DFT results

Calculations on the H3PO4-aided aqueous reaction of water with the SiO2 model cluster SiF3-OSiH3 that breaks the Si–O bond (1 M etchant, 3 more waters treated explicitly, associative channel) with ωB97M-V/SMD//B3LYP-D4 (remark: this method missed its lab check) yield an electronic energy of adduct INT3 minus the sum of the electronic energies of the isolated reactants of -28.0 kJ/mol, a TS4 electronic energy relative to infinitely separated reactants (Si-O bond scission) of -15.1 kJ/mol and an electronic energy of the post-reactive complex measured from the reactants at infinite separation of -40.4 kJ/mol. With ωB97M-V/SMD//B3LYP-D4, we obtain for HF2⁻-mediated Si–N bond scission in the SiCN model cluster Si(NH2)3-N(CH3)SiH3 in water (1 M etchant, 3 more waters treated explicitly, associative channel) (remark: this method missed its lab check) an electronic energy of adduct INT3 minus the sum of the electronic energies of the isolated reactants of -76.5 kJ/mol, a TS4 electronic energy relative to infinitely separated reactants (Si-N bond scission) of -67.4 kJ/mol and an electronic energy of the post-reactive complex measured from the reactants at infinite separation of -93.0 kJ/mol. Calculations on the aqueous cleavage of the Si-N bond of Si(NHSiH3)2(NH2)-NH2 (a cluster model of silicon nitride) by water (helped by H2PO4⁻) (3 further explicit waters, etchant at 1 mol/L, associative path) with ωB97M-V/SMD//B3LYP-D4 (remark: this method missed its lab check) yield an electronic energy of adduct INT3 minus the sum of the electronic energies of the isolated reactants of -82.3 kJ/mol, a ΔE_elec(separated reactants → TS4, H transfer) of -81.8 kJ/mol, an E_rel of intermediate 4 (adduct, electronic energy, zero at isolated reactants) of -102.1 kJ/mol, an electronic energy change from the separated reactants to the fifth transition state (silicon–oxygen bond cleavage) of -50.8 kJ/mol, a fifth-intermediate (adduct) electronic energy referenced to the reactants at infinite separation of -97.3 kJ/mol and an electronic energy of the sixth transition state relative to the separated reactants (Si-N breaks) of -65.2 kJ/mol. With ωB97M-V/SMD//B3LYP-D4, we obtain for the aqueous cleavage of the Ge-O bond of Ge(OH)3-OSiH3 (a cluster model of SiGe's oxide) by two HF (associative route in 1 M pre-associated etchant with 3 extra explicit solvent waters) (remark: this method missed its lab check) an electronic energy of adduct INT3 minus the sum of the electronic energies of the isolated reactants of -67.9 kJ/mol, a ΔE_elec(separated reactants → TS4, H transfer) of -54.3 kJ/mol, an E_rel of intermediate 4 (adduct, electronic energy, zero at isolated reactants) of -66.4 kJ/mol, an electronic energy change from the separated reactants to the fifth transition state (germanium–oxygen bond cleavage) of -55.8 kJ/mol and an electronic energy of the post-reactive complex measured from the reactants at infinite separation of -72.9 kJ/mol. Calculations on HCl-induced splitting of Ge(OH)F2-OGe(OH)3 (GeO2 model cluster) at its Ge–O bond under aqueous conditions (associative route in 1 M pre-associated etchant with 3 extra explicit solvent waters) with ωB97M-V/SMD//B3LYP-D4 (remark: this method missed its lab check) yield an electronic energy of adduct INT3 minus the sum of the electronic energies of the isolated reactants of -80.0 kJ/mol, a TS4 electronic energy relative to infinitely separated reactants (Ge-O bond scission) of -61.2 kJ/mol and an electronic energy of the post-reactive complex measured from the reactants at infinite separation of -78.6 kJ/mol. Calculations on the aqueous cleavage of the Si-O bond of Si(OSiH3)3-OH (a cluster model of SiO2) by HF with HCl (3 further explicit waters, etchant at 1 mol/L, its parts already together, associative path) with ωB97M-V/SMD//B3LYP-D4 (remark: this method missed its lab check) yield an electronic energy of adduct INT3 minus the sum of the electronic energies of the isolated reactants of -26.8 kJ/mol, a ΔE_elec(separated reactants → TS4, H transfer) of -24.8 kJ/mol, an E_rel of intermediate 4 (adduct, electronic energy, zero at isolated reactants) of -51.4 kJ/mol, an electronic energy change from the separated reactants to the fifth transition state (silicon–oxygen bond cleavage) of -49.3 kJ/mol and an electronic energy of the post-reactive complex measured from the reactants at infinite separation of -77.7 kJ/mol. Calculations on the aqueous cleavage of the Si-N bond of Si(NH2)3-N(SiH3)2 (a cluster model of silicon nitride) by acid hydrolysis with H3O⁺ (3 further explicit waters, etchant at 1 mol/L, associative path) with ωB97M-V/SMD//B3LYP-D4 (remark: this method missed its lab check) yield an electronic energy of adduct INT3 minus the sum of the electronic energies of the isolated reactants of -191.4 kJ/mol, a ΔE_elec(separated reactants → TS4, H transfer) of -117.8 kJ/mol, an E_rel of intermediate 4 (adduct, electronic energy, zero at isolated reactants) of -118.8 kJ/mol, an electronic energy of the fifth transition state relative to the separated reactants (H transfer) of -108.3 kJ/mol, a fifth-intermediate (adduct) electronic energy referenced to the reactants at infinite separation of -128.8 kJ/mol and an electronic energy of the sixth transition state relative to the separated reactants (Si-N breaks) of -119.9 kJ/mol. Calculations on hydrolytic Si–N scission mediated by aqueous HF in a Si(NH2)2F-NHSiH3 cluster representing silicon nitride (1 M etchant, 3 more waters treated explicitly, associative channel) with ωB97M-V/SMD//B3LYP-D4 (remark: this method missed its lab check) yield an electronic energy of adduct INT3 minus the sum of the electronic energies of the isolated reactants of -129.9 kJ/mol, an electronic energy of the fourth transition state relative to the separated reactants (Si-O forms) of -107.2 kJ/mol, an E_rel of intermediate 4 (adduct, electronic energy, zero at isolated reactants) of -122.3 kJ/mol, an electronic energy of the fifth transition state relative to the separated reactants (2 H transfers) of -106.3 kJ/mol, a fifth-intermediate (adduct) electronic energy referenced to the reactants at infinite separation of -118.3 kJ/mol and an electronic energy of the sixth transition state relative to the separated reactants (2 H transfers) of -104.0 kJ/mol. With ωB97M-V/SMD//B3LYP-D4, we obtain for F⁻-mediated splitting of Si(OH)3-NHSi(CH3)3 (SiCN model cluster) at its Si–N bond under aqueous conditions (1 M etchant, 3 more waters treated explicitly, associative channel) (remark: this method missed its lab check) an electronic energy of adduct INT3 minus the sum of the electronic energies of the isolated reactants of -38.5 kJ/mol, a TS4 electronic energy relative to infinitely separated reactants (Si-N bond scission) of -28.1 kJ/mol and an electronic energy of the post-reactive complex measured from the reactants at infinite separation of -75.5 kJ/mol. Calculations on the aqueous cleavage of the Si-O bond of SiF3-OSO2OH (a cluster model of SiO2 in sulfuric acid) by F⁻ (1 M etchant, 3 more waters treated explicitly, associative channel) with ωB97M-V/SMD//B3LYP-D4 (remark: this method missed its lab check) yield an electronic energy of adduct INT3 minus the sum of the electronic energies of the isolated reactants of -195.0 kJ/mol, a TS4 electronic energy relative to infinitely separated reactants (Si-O bond scission) of -194.9 kJ/mol and an electronic energy of the post-reactive complex measured from the reactants at infinite separation of -229.1 kJ/mol. With ωB97M-V/SMD//B3LYP-D4, we obtain for NH3-mediated Si–N bond cleavage in the Si(NHSiH3)2F-NHSiH3 cluster model of SiN_x in water (1 M etchant, 3 more waters treated explicitly, associative channel) (remark: this method missed its lab check) an electronic energy of adduct INT3 minus the sum of the electronic energies of the isolated reactants of -30.9 kJ/mol, a TS4 electronic energy relative to infinitely separated reactants (Si-N bond scission) of -16.4 kJ/mol and an electronic energy of the post-reactive complex measured from the reactants at infinite separation of -75.0 kJ/mol. With ωB97M-V/SMD//B3LYP-D4, we obtain for the aqueous cleavage of the Si-O bond of Si(OH)F2-OSiH3 (a cluster model of SiO2) by water (helped by acetic acid) (1 M etchant, 3 more waters treated explicitly, associative channel) (remark: this method missed its lab check) an electronic energy of adduct INT3 minus the sum of the electronic energies of the isolated reactants of -21.4 kJ/mol, a TS4 electronic energy relative to infinitely separated reactants (Si-O bond scission) of -17.5 kJ/mol and an electronic energy of the post-reactive complex measured from the reactants at infinite separation of -30.1 kJ/mol. Calculations on the aqueous cleavage of the Si-N bond of Si(NH2)(OH)2-NH2 (a cluster model of silicon nitride) by F⁻ (3 further explicit waters, etchant at 1 mol/L, associative path) with ωB97M-V/SMD//B3LYP-D4 (remark: this method missed its lab check) yield an electronic energy of adduct INT3 minus the sum of the electronic energies of the isolated reactants of -49.6 kJ/mol, a TS4 electronic energy relative to infinitely separated reactants (Si-N bond scission) of -43.2 kJ/mol and an electronic energy of the post-reactive complex measured from the reactants at infinite separation of -83.2 kJ/mol. With ωB97M-V/SMD//B3LYP-D4, we obtain for H3PO4-mediated Si–N bond cleavage in the Si(NH2)3-NHSiH3 cluster model of SiN_x in water (1 M etchant, 3 more waters treated explicitly, associative channel) (remark: this method missed its lab check) an electronic energy of adduct INT3 minus the sum of the electronic energies of the isolated reactants of -123.6 kJ/mol, an electronic energy of the fourth transition state relative to the separated reactants (2 H transfers) of -97.8 kJ/mol, an E_rel of intermediate 4 (adduct, electronic energy, zero at isolated reactants) of -135.3 kJ/mol, an electronic energy change from the separated reactants to the fifth transition state (silicon–nitrogen bond cleavage) of -99.9 kJ/mol and an electronic energy of the post-reactive complex measured from the reactants at infinite separation of -181.6 kJ/mol. Calculations on Si–N bond scission in Si(NH2)3-NHSi(CH3)3, a molecular model of SiCN, via acidic hydrolysis with H3O⁺ in water (1 M etchant, 3 more waters treated explicitly, associative channel) with ωB97M-V/SMD//B3LYP-D4 (remark: this method missed its lab check) yield an electronic energy of adduct INT3 minus the sum of the electronic energies of the isolated reactants of -169.7 kJ/mol, a ΔE_elec(separated reactants → TS4, H transfer) of -121.1 kJ/mol, an E_rel of intermediate 4 (adduct, electronic energy, zero at isolated reactants) of -121.9 kJ/mol, an electronic energy of the fifth transition state relative to the separated reactants (H transfer) of -106.8 kJ/mol, a fifth-intermediate (adduct) electronic energy referenced to the reactants at infinite separation of -148.7 kJ/mol and an electronic energy of the post-reactive complex measured from the reactants at infinite separation of -206.5 kJ/mol. With ωB97M-V/SMD//B3LYP-D4, we obtain for the rupture of the Si–N linkage of the Si(NH2)2-NH moiety in a ring-shaped silicon nitride model cluster, Si(NH2)2NH(SiH2NH)2, by HF in water (1 M etchant, 3 more waters treated explicitly, associative channel) (remark: this method missed its lab check) an electronic energy of adduct INT3 minus the sum of the electronic energies of the isolated reactants of -82.7 kJ/mol, an E_rel of intermediate 4 (adduct, electronic energy, zero at isolated reactants) of -82.6 kJ/mol, a TS4 electronic energy relative to infinitely separated reactants (Si-N bond scission) of -75.6 kJ/mol and an electronic energy of the post-reactive complex measured from the reactants at infinite separation of -152.5 kJ/mol. Calculations on the aqueous cleavage of the Si-N bond of Si(NHSiH3)(OH)2-NHSiH3 (a cluster model of silicon nitride) by water (helped by H3PO4) (3 further explicit waters, etchant at 1 mol/L, associative path) with ωB97M-V/SMD//B3LYP-D4 (remark: this method missed its lab check) yield an electronic energy of adduct INT3 minus the sum of the electronic energies of the isolated reactants of -84.6 kJ/mol, a TS4 electronic energy relative to infinitely separated reactants (Si-N bond scission) of -60.9 kJ/mol and an electronic energy of the post-reactive complex measured from the reactants at infinite separation of -97.9 kJ/mol. Calculations on the breaking of the Si-O bond in a cluster model of SiO2, SiF3-OSi(OH)2F, by HF with H3O⁺ participation in the aqueous phase (associative route in 1 M pre-associated etchant with 3 extra explicit solvent waters) with ωB97M-V/SMD//B3LYP-D4 (remark: this method missed its lab check) yield an electronic energy of adduct INT3 minus the sum of the electronic energies of the isolated reactants of -63.8 kJ/mol, a TS4 electronic energy relative to infinitely separated reactants (Si-O bond scission) of -53.2 kJ/mol and an electronic energy of the post-reactive complex measured from the reactants at infinite separation of -54.8 kJ/mol. With ωB97M-V/SMD//B3LYP-D4, we obtain for H2PO4⁻-mediated Hf–O bond scission in the HfO2 model cluster Hf(OH)3-OHf(OH)3 in water (microsolvated by 3 extra waters, 1 mol/L etchant, metal binds the entering ligand first) (remark: this method missed its lab check; includes the metal's uptake of water; the metal may hold too few waters; forms with a further bridge, which can be much lower, were left out) an electronic energy of the third intermediate relative to the separated reactants (with the bond whole and a new group other than water on the metal) of -199.0 kJ/mol, a TS4 electronic energy relative to infinitely separated reactants (Hf-O bond scission) of -141.6 kJ/mol and an electronic energy of the post-reactive complex measured from the reactants at infinite separation of -152.7 kJ/mol. Calculations on the aqueous cleavage of the Si-N bond of Si(NHSiH3)3-NH2 (a cluster model of silicon nitride) by HO2⁻ (keeping its O-O bond) (1 M etchant, 3 more waters treated explicitly, associative channel) with ωB97M-V/SMD//B3LYP-D4 (remark: this method missed its lab check) yield an electronic energy of adduct INT3 minus the sum of the electronic energies of the isolated reactants of -58.4 kJ/mol, a TS4 electronic energy relative to infinitely separated reactants (Si-N bond scission) of -42.1 kJ/mol and an electronic energy of the post-reactive complex measured from the reactants at infinite separation of -80.3 kJ/mol. Calculations on the aqueous cleavage of the Ge-O bond of GeCl3-OGeH3 (a cluster model of GeO2) by H2O2 (keeping its O-O bond) (3 further explicit waters, etchant at 1 mol/L, associative path) with ωB97M-V/SMD//B3LYP-D4 (remark: this method missed its lab check) yield an electronic energy of adduct INT3 minus the sum of the electronic energies of the isolated reactants of -35.8 kJ/mol, an electronic energy of the fourth transition state relative to the separated reactants (Ge-O forms) of -26.5 kJ/mol, an E_rel of intermediate 4 (adduct, electronic energy, zero at isolated reactants) of -37.1 kJ/mol, an electronic energy of the fifth transition state relative to the separated reactants (H transfer) of -9.2 kJ/mol, a fifth-intermediate (adduct) electronic energy referenced to the reactants at infinite separation of -14.8 kJ/mol and an electronic energy of the sixth transition state relative to the separated reactants (H transfer) of -14.9 kJ/mol. Calculations on Si–N bond cleavage in Si(NHSiH3)(NH2)2-NH2 (silicon nitride cluster model) via acid hydrolysis with aqueous H3O⁺ (1 M etchant, 3 more waters treated explicitly, associative channel) with ωB97M-V/SMD//B3LYP-D4 (remark: this method missed its lab check) yield an electronic energy of adduct INT3 minus the sum of the electronic energies of the isolated reactants of -162.6 kJ/mol, a TS4 electronic energy relative to infinitely separated reactants (Si-N bond scission) of -117.7 kJ/mol and an electronic energy of the post-reactive complex measured from the reactants at infinite separation of -202.4 kJ/mol. With ωB97M-V/SMD//B3LYP-D4, we obtain for the aqueous cleavage of the Si-N bond of Si(NH2)(OH)2-N(SiH3)2 (a cluster model of silicon nitride) by OH⁻ (3 further explicit waters, etchant at 1 mol/L, associative path) (remark: this method missed its lab check) an electronic energy of adduct INT3 minus the sum of the electronic energies of the isolated reactants of -81.2 kJ/mol, a TS4 electronic energy relative to infinitely separated reactants (Si-N bond scission) of -40.4 kJ/mol and an electronic energy of the post-reactive complex measured from the reactants at infinite separation of -103.7 kJ/mol. Calculations on the aqueous cleavage of the Si-O bond of SiF3-OB(OH)3⁻ (a cluster model of borosilicate glass) by HF2⁻ (3 further explicit waters, etchant at 1 mol/L, associative path) with ωB97M-V/SMD//B3LYP-D4 (remark: this method missed its lab check; continuum solvation is poor at so high a charge) yield an electronic energy of adduct INT3 minus the sum of the electronic energies of the isolated reactants of -98.5 kJ/mol, a TS4 electronic energy relative to infinitely separated reactants (Si-O bond scission) of -71.5 kJ/mol and an electronic energy of the post-reactive complex measured from the reactants at infinite separation of -116.1 kJ/mol. Calculations on the aqueous cleavage of the Si-O bond of SiF3-OSO2OH (a cluster model of SiO2 in sulfuric acid) by water (helped by H3PO4) (1 M etchant, 3 more waters treated explicitly, associative channel) with ωB97M-V/SMD//B3LYP-D4 (remark: this method missed its lab check) yield an electronic energy of adduct INT3 minus the sum of the electronic energies of the isolated reactants of -127.4 kJ/mol, a TS4 electronic energy relative to infinitely separated reactants (Si-O bond scission) of -106.1 kJ/mol and an electronic energy of the post-reactive complex measured from the reactants at infinite separation of -122.3 kJ/mol. Calculations on Zr-O bond scission by aqueous HF2⁻ in Zr(OH)3-OSi(OH)3 (a model cluster for Zr silicate) (microsolvated by 3 extra waters, 1 mol/L etchant, metal binds the entering ligand first) with ωB97M-V/SMD//B3LYP-D4 (remark: this method missed its lab check; includes the metal's uptake of water; the metal may hold too few waters; forms with a further bridge, which can be much lower, were left out) yield an electronic energy of the third intermediate relative to the separated reactants (with the bond whole and a new group other than water on the metal) of -167.0 kJ/mol, a TS4 electronic energy relative to infinitely separated reactants (Zr-O bond scission) of -149.4 kJ/mol and an electronic energy of the post-reactive complex measured from the reactants at infinite separation of -170.5 kJ/mol. With ωB97M-V/SMD//B3LYP-D4, we obtain for HF2⁻-mediated Ta–O bond scission in the Ta2O5 model cluster TaO(OH)2-OTaO(OH)2 in water (microsolvated by 3 extra waters, 1 mol/L etchant, metal binds the entering ligand first) (remark: this method missed its lab check; includes the metal's uptake of water; the metal may hold too few waters; forms with a further bridge, which can be much lower, were left out) an electronic energy of the third intermediate relative to the separated reactants (with the bond whole and a new group other than water on the metal) of -218.2 kJ/mol and an electronic energy of the post-reactive complex measured from the reactants at infinite separation of -185.2 kJ/mol. With ωB97M-V/SMD//B3LYP-D4, we obtain for the aqueous cleavage of the Sb-O bond of Sb(OH)2-OSb(OH)2 (a cluster model of the native oxide of a III-V compound of Sb) by F⁻ (1 M etchant, 3 more waters treated explicitly, associative channel) (remark: this method missed its lab check) an electronic energy of adduct INT3 minus the sum of the electronic energies of the isolated reactants of -11.1 kJ/mol and an electronic energy of the post-reactive complex measured from the reactants at infinite separation of -31.1 kJ/mol. Calculations on the aqueous cleavage of the Si-N bond of Si(OH)2F-NHSiH3 (a cluster model of silicon nitride) by water (3 further explicit waters, in pure water, associative path) with ωB97M-V/SMD//B3LYP-D4 (remark: this method missed its lab check) yield an electronic energy of adduct INT3 minus the sum of the electronic energies of the isolated reactants of -62.6 kJ/mol, a TS4 electronic energy relative to infinitely separated reactants (Si-N bond scission) of -45.8 kJ/mol and an electronic energy of the post-reactive complex measured from the reactants at infinite separation of -68.8 kJ/mol. Calculations on the HF2⁻-induced splitting of the Si–N bond of the water-solvated silicon nitride cluster Si(NH2)2F-NHSiH3 (1 further explicit water, etchant at 1 mol/L, associative path) with ωB97M-V/SMD//B3LYP-D4 (remark: this method missed its lab check; with so few waters the separated reactants lie too high, so the etchant seems too reactive) yield an electronic energy of adduct INT3 minus the sum of the electronic energies of the isolated reactants of -93.1 kJ/mol, a ΔE_elec(separated reactants → TS4, H transfer) of -54.5 kJ/mol, an E_rel of intermediate 4 (adduct, electronic energy, zero at isolated reactants) of -57.7 kJ/mol, an electronic energy of the fifth transition state relative to the separated reactants (H transfer) of -41.1 kJ/mol, a fifth-intermediate (adduct) electronic energy referenced to the reactants at infinite separation of -52.3 kJ/mol and an electronic energy of the sixth transition state relative to the separated reactants (Si-N breaks) of -46.6 kJ/mol. With ωB97M-V/SMD//B3LYP-D4, we obtain for the aqueous cleavage of the Si-N bond of SiF3-N(SiH3)2 (a cluster model of silicon nitride) by HF with H3PO4 (3 further explicit waters, etchant at 1 mol/L, its parts already together, associative path) (remark: this method missed its lab check) an electronic energy of adduct INT3 minus the sum of the electronic energies of the isolated reactants of -107.0 kJ/mol, a TS4 electronic energy relative to infinitely separated reactants (Si-N bond scission) of -76.5 kJ/mol and an electronic energy of the post-reactive complex measured from the reactants at infinite separation of -99.9 kJ/mol. Calculations on HF2⁻-mediated Hf–O bond scission in the HfO2 model cluster Hf(OH)3-OHf(OH)3 in water (microsolvated by 2 extra waters, 1 mol/L etchant, metal binds the entering ligand first) with ωB97M-V/SMD//B3LYP-D4 (remark: this method missed its lab check; includes the metal's uptake of water; the metal may hold too few waters; forms with a further bridge, which can be much lower, were left out) yield an electronic energy of the third intermediate relative to the separated reactants (with the bond whole and a new group other than water on the metal) of -253.9 kJ/mol, a TS4 electronic energy relative to infinitely separated reactants (Hf-O bond scission) of -194.4 kJ/mol and an electronic energy of the post-reactive complex measured from the reactants at infinite separation of -199.9 kJ/mol.